Computed values

## tantalum disilicide (P6222), interstitial H, in equilibrium with H2 at 1 bar, compound phases excluded
RPBE on rescaled r²SCAN geometries results
remark: not checked against measurements
log₁₀ solubility of H (H/host atomic ratio) at 100 °C: -18.6
log₁₀ solubility of H (H/host atomic ratio) at 400 °C: -12.0
log₁₀ solubility of H (H/host atomic ratio) at 800 °C: -8.9